DFT (r2SCAN) run on MgBeS2 in Cm, monoclinic finished: rms atomic displacement of magnesium per Cartesian direction at 0 K = 0.058 angstrom, rms atomic displacement of beryllium per Cartesian direction at 0 K = 0.070 angstrom, rms atomic displacement of sulfur per Cartesian direction at 0 K = 0.050 angstrom
DFT (r2SCAN) run on Ir2Cu2Zn5 in P-1 finished: main component V_zz of the EFG tensor at Ir = -7.43 ×10²¹ V/m², asymmetry parameter of the electric field gradient at Ir = 0.95, Ir NQCC (absolute value) = 147 MHz, highest Ir NQR frequency = 83.6 MHz